First-principles data

## NbRu5Al4 in P4/mmm
PET-OMAD-S (machine-learned potential) results
remark: without LO-TO splitting
highest Γ-point phonon frequency: 361 cm^-1

## Ti6MgS2 in P-62m
PET-OMat-S (machine-learned potential) results
remark: without LO-TO splitting
highest Γ-point phonon frequency: 407 cm^-1

## Sr2LiAgIn4Si2 in Amm2
PET-OMat-S (machine-learned potential) results
remark: without LO-TO splitting
highest Γ-point phonon frequency: 443 cm^-1

## NaMgAsO4 in I-4
HSE06 results
remark: without LO-TO splitting
highest Γ-point phonon frequency: 878 cm^-1

## Ca3Ag3AsP2 in P-6
PET-MAD-S 1.6 (machine-learned potential) results
remark: without LO-TO splitting
highest Γ-point phonon frequency: 251 cm^-1

## TiMoInC in P6_3mc
PBEsol results
remark: without LO-TO splitting
highest Γ-point phonon frequency: 678 cm^-1

## Pb3SSe2 in P-3m1, biaxially strained by +1.5% in the (0001) plane, cell otherwise fixed
PBEsol results
remark: without LO-TO splitting
highest Γ-point phonon frequency: 192 cm^-1

## ScCo2TaO6 in R3
PBEsol results
remark: doubtful: the cells may be in different spin or electronic states, so their differences needn't come from the stated change; without LO-TO splitting
highest Γ-point phonon frequency: 705 cm^-1

## ordered MnAl2.5Ga0.5 in Pbam
PET-OMat-S (machine-learned potential) results
remark: not the ground state; without LO-TO splitting
highest Γ-point phonon frequency: 357 cm^-1

## TiNi6Si in P4/mmm
PBEsol results
remark: without LO-TO splitting
highest Γ-point phonon frequency: 321 cm^-1

## GaPd6Te in P4/mmm
HSE06 results
remark: without LO-TO splitting
highest Γ-point phonon frequency: 210 cm^-1

## MnAl6Sn2 in P-62m
MACE-MPA-0 (machine-learned potential) results
remark: without LO-TO splitting
highest Γ-point phonon frequency: 290 cm^-1

## C3NH5Br, ultrathin sheet
HSE06 results
remark: without LO-TO splitting
highest Γ-point phonon frequency: 3219 cm^-1

## Ir3Pt4 in Imm2
SevenNet-0 (machine-learned potential) results
remark: without LO-TO splitting
highest Γ-point phonon frequency: 140 cm^-1

## Mg3HgS2Se2 in R3m
SevenNet-0 (machine-learned potential) results
remark: without LO-TO splitting
highest Γ-point phonon frequency: 338 cm^-1

## TaRu2Al5 in I4/mmm
MACE-MPA-0 (machine-learned potential) results
remark: without LO-TO splitting
highest Γ-point phonon frequency: 348 cm^-1

## CCl3F3Si in C2/m
SevenNet-l3i5+D3(BJ) (machine-learned potential) results
remark: without LO-TO splitting
highest Γ-point phonon frequency: 1135 cm^-1

## SrScAgTe3 in Cmcm
PBEsol results
remark: without LO-TO splitting
highest Γ-point phonon frequency: 210 cm^-1

## Sc4ZnC2Pb in P-6m2
PBEsol results
remark: without LO-TO splitting
highest Γ-point phonon frequency: 510 cm^-1

## SnSi7C3Ge5 in R3m
PET-OMat-S (machine-learned potential) results
remark: without LO-TO splitting
highest Γ-point phonon frequency: 723 cm^-1

## C5H12N2S in P2_1/c
rVV10 results
remark: without LO-TO splitting
highest Γ-point phonon frequency: 3243 cm^-1

## NpPt in Cmcm, +2% (001) biaxial strain
PBEsol results
remark: without LO-TO splitting
highest Γ-point phonon frequency: 127 cm^-1

## Co4CuRhAl2 in Cmmm
PET-OMat-S (machine-learned potential) results
remark: without LO-TO splitting
highest Γ-point phonon frequency: 343 cm^-1

## SnMgSSe, ultrathin sheet, +2.25% equibiaxial in-plane strain
r2SCAN results
remark: without LO-TO splitting
highest Γ-point phonon frequency: 403 cm^-1